Relaxed structures from a DFT study of COOH adsorbed on Ru(0001) precovered with 5.9 CH3 per nm²

They can include metastable forms and reference structures, such as a clean host or a free molecule. Learned potentials proposed many of the starting structures, and made any amorphous part.

A slab (C7H19O2Ru64), relaxed in rev-vdW-DF2 with the first 32 atoms held:
92
Lattice="10.8425 0 0 -5.4212 9.3898 0 0 0 22.5" pbc="T T F"
Ru 0 1.565 6
Ru 2.711 1.565 6
Ru 5.421 1.565 6
Ru 8.132 1.565 6
Ru -1.355 3.912 6
Ru 1.355 3.912 6
Ru 4.066 3.912 6
Ru 6.777 3.912 6
Ru -2.711 6.26 6
Ru 0 6.26 6
Ru 2.711 6.26 6
Ru 5.421 6.26 6
Ru -4.066 8.607 6
Ru -1.355 8.607 6
Ru 1.355 8.607 6
Ru 4.066 8.607 6
Ru 1.355 0.783 8.138
Ru 4.066 0.783 8.138
Ru 6.777 0.783 8.138
Ru 9.487 0.783 8.138
Ru 0 3.13 8.138
Ru 2.711 3.13 8.138
Ru 5.421 3.13 8.138
Ru 8.132 3.13 8.138
Ru -1.355 5.477 8.138
Ru 1.355 5.477 8.138
Ru 4.066 5.477 8.138
Ru 6.777 5.477 8.138
Ru -2.711 7.825 8.138
Ru 0 7.825 8.138
Ru 2.711 7.825 8.138
Ru 5.421 7.825 8.138
Ru -1.351 3.909 10.248
Ru -0.007 1.569 10.261
Ru 2.731 1.566 10.267
Ru 5.421 1.55 10.272
Ru 8.144 1.563 10.265
Ru 1.358 3.902 10.261
Ru 4.062 3.914 10.279
Ru 6.779 3.917 10.266
Ru 0 6.246 10.268
Ru 5.414 6.246 10.264
Ru -2.702 6.255 10.254
Ru 2.733 6.252 10.268
Ru -4.051 8.601 10.265
Ru -1.351 8.62 10.258
Ru 1.364 8.611 10.259
Ru 4.068 8.608 10.264
Ru 1.334 0.753 12.302
Ru 6.798 0.825 12.338
Ru 5.457 3.11 12.318
Ru 8.112 3.105 12.333
Ru -1.386 5.478 12.341
Ru 1.364 5.526 12.319
Ru 6.813 5.511 12.333
Ru -2.688 7.779 12.326
Ru 0.033 7.815 12.312
Ru 2.675 7.813 12.332
Ru 5.422 7.856 12.314
Ru 4.054 0.75 12.377
Ru 9.526 0.753 12.356
Ru 2.689 3.128 12.353
Ru 0.03 3.155 12.372
Ru 4.111 5.477 12.377
C 6.784 2.357 14.049
C -2.673 6.279 14.083
C 1.34 7.058 14.051
C 5.421 9.35 14.06
C 0.788 3.223 14.246
O 2.037 3.166 14.44
H 0.885 0.481 14.496
H 9.941 0.477 14.491
C 3.961 0.665 14.522
H 6.801 1.33 14.498
H 5.869 2.856 14.462
H 7.662 2.897 14.492
C 4.298 5.459 14.521
H -1.765 5.771 14.504
H 7.288 5.772 14.541
H 1.371 6.042 14.514
H -2.658 7.315 14.504
H 0.442 7.57 14.481
H 2.23 7.606 14.465
H 5.416 8.32 14.497
H 3.07 0.136 14.893
H 4.85 0.158 14.928
H 3.921 1.693 14.91
H 3.488 4.834 14.925
H 5.255 5.048 14.877
H 4.202 6.479 14.923
H -0.884 3.337 15.072
O 0.047 3.303 15.378

A slab (C7H19O2Ru64), relaxed in rev-vdW-DF2 with the first 32 atoms held:
92
Lattice="10.8425 0 0 -5.4212 9.3898 0 0 0 22.5" pbc="T T F"
Ru 0 1.565 6
Ru 2.711 1.565 6
Ru 5.421 1.565 6
Ru 8.132 1.565 6
Ru -1.355 3.912 6
Ru 1.355 3.912 6
Ru 4.066 3.912 6
Ru 6.777 3.912 6
Ru -2.711 6.26 6
Ru 0 6.26 6
Ru 2.711 6.26 6
Ru 5.421 6.26 6
Ru -4.066 8.607 6
Ru -1.355 8.607 6
Ru 1.355 8.607 6
Ru 4.066 8.607 6
Ru 1.355 0.783 8.138
Ru 4.066 0.783 8.138
Ru 6.777 0.783 8.138
Ru 9.487 0.783 8.138
Ru 0 3.13 8.138
Ru 2.711 3.13 8.138
Ru 5.421 3.13 8.138
Ru 8.132 3.13 8.138
Ru -1.355 5.477 8.138
Ru 1.355 5.477 8.138
Ru 4.066 5.477 8.138
Ru 6.777 5.477 8.138
Ru -2.711 7.825 8.138
Ru 0 7.825 8.138
Ru 2.711 7.825 8.138
Ru 5.421 7.825 8.138
Ru -1.359 3.901 10.245
Ru -0.003 1.571 10.26
Ru 2.729 1.564 10.267
Ru 5.419 1.551 10.272
Ru 8.142 1.566 10.265
Ru 1.35 3.908 10.267
Ru 4.073 3.909 10.279
Ru 6.786 3.92 10.271
Ru -2.716 6.248 10.265
Ru 0.008 6.247 10.259
Ru 5.435 6.246 10.268
Ru 2.72 6.262 10.252
Ru -4.057 8.599 10.256
Ru -1.349 8.621 10.264
Ru 1.37 8.609 10.254
Ru 4.062 8.609 10.274
Ru 1.331 0.75 12.306
Ru 6.793 0.81 12.335
Ru 9.528 0.759 12.348
Ru 2.687 3.124 12.344
Ru 5.472 3.101 12.326
Ru 8.115 3.107 12.342
Ru -1.35 5.506 12.316
Ru 1.395 5.507 12.324
Ru 4.042 5.51 12.334
Ru -2.66 7.793 12.325
Ru -0.028 7.807 12.314
Ru 2.702 7.796 12.342
Ru 5.427 7.857 12.315
Ru 4.05 0.785 12.388
Ru 0.033 3.154 12.376
Ru 6.751 5.492 12.388
C 6.809 2.315 14.036
C -1.31 7.007 14.033
C 2.715 6.293 14.074
C 5.411 9.361 14.059
C 0.796 3.241 14.249
O 2.045 3.2 14.442
H 0.87 0.48 14.517
H 9.927 0.506 14.466
C 3.957 0.828 14.529
H 6.826 1.282 14.475
H 5.912 2.825 14.469
H 7.702 2.844 14.467
C 6.599 5.565 14.531
H 3.599 5.746 14.488
H 1.823 5.798 14.525
H -1.296 5.971 14.461
H 2.746 7.325 14.511
H -2.193 7.519 14.487
H -0.405 7.523 14.451
H 5.374 8.335 14.502
H 3.05 0.332 14.908
H 4.834 0.301 14.936
H 3.947 1.86 14.9
H 5.699 5.053 14.906
H 7.481 5.053 14.95
H 6.592 6.594 14.921
H -0.878 3.357 15.075
O 0.053 3.324 15.38

A slab (C7H19O2Ru64), relaxed in rev-vdW-DF2 with the first 32 atoms held:
92
Lattice="10.8425 0 0 -5.4212 9.3898 0 0 0 22.5" pbc="T T F"
Ru 0 1.565 6
Ru 2.711 1.565 6
Ru 5.421 1.565 6
Ru 8.132 1.565 6
Ru -1.355 3.912 6
Ru 1.355 3.912 6
Ru 4.066 3.912 6
Ru 6.777 3.912 6
Ru -2.711 6.26 6
Ru 0 6.26 6
Ru 2.711 6.26 6
Ru 5.421 6.26 6
Ru -4.066 8.607 6
Ru -1.355 8.607 6
Ru 1.355 8.607 6
Ru 4.066 8.607 6
Ru 1.355 0.783 8.138
Ru 4.066 0.783 8.138
Ru 6.777 0.783 8.138
Ru 9.487 0.783 8.138
Ru 0 3.13 8.138
Ru 2.711 3.13 8.138
Ru 5.421 3.13 8.138
Ru 8.132 3.13 8.138
Ru -1.355 5.477 8.138
Ru 1.355 5.477 8.138
Ru 4.066 5.477 8.138
Ru 6.777 5.477 8.138
Ru -2.711 7.825 8.138
Ru 0 7.825 8.138
Ru 2.711 7.825 8.138
Ru 5.421 7.825 8.138
Ru -1.351 3.909 10.248
Ru -0.008 1.57 10.261
Ru 2.731 1.566 10.267
Ru 5.421 1.551 10.272
Ru 8.145 1.563 10.265
Ru 1.358 3.903 10.261
Ru 4.062 3.915 10.279
Ru 6.779 3.917 10.266
Ru 0 6.246 10.268
Ru 5.414 6.246 10.264
Ru -2.702 6.255 10.254
Ru 2.733 6.253 10.268
Ru -4.051 8.601 10.265
Ru -1.351 8.62 10.257
Ru 1.364 8.612 10.259
Ru 4.068 8.608 10.264
Ru 1.335 0.754 12.302
Ru 6.798 0.825 12.338
Ru 5.457 3.111 12.319
Ru 8.112 3.105 12.333
Ru -1.386 5.479 12.341
Ru 1.364 5.526 12.319
Ru 6.813 5.512 12.334
Ru -2.688 7.78 12.326
Ru 0.033 7.816 12.312
Ru 2.675 7.814 12.333
Ru 5.422 7.857 12.314
Ru 4.054 0.751 12.377
Ru 9.527 0.754 12.356
Ru 2.689 3.128 12.352
Ru 0.03 3.155 12.372
Ru 4.111 5.478 12.378
C 6.784 2.358 14.049
C -2.673 6.282 14.083
C 1.339 7.059 14.051
C 5.421 9.351 14.06
C 0.788 3.228 14.245
O 2.036 3.169 14.44
H 0.885 0.482 14.497
H 9.941 0.479 14.489
C 3.961 0.67 14.522
H 6.804 1.331 14.498
H 5.87 2.856 14.464
H 7.663 2.899 14.49
C 4.296 5.458 14.521
H -1.764 5.775 14.503
H 7.288 5.776 14.541
H 1.369 6.043 14.512
H -2.657 7.319 14.503
H 0.44 7.571 14.481
H 2.228 7.607 14.466
H 5.416 8.322 14.498
H 3.077 0.128 14.893
H 4.856 0.176 14.929
H 3.904 1.697 14.908
H 3.484 4.836 14.923
H 5.251 5.042 14.878
H 4.205 6.478 14.925
H -0.883 3.35 15.072
O 0.047 3.313 15.378
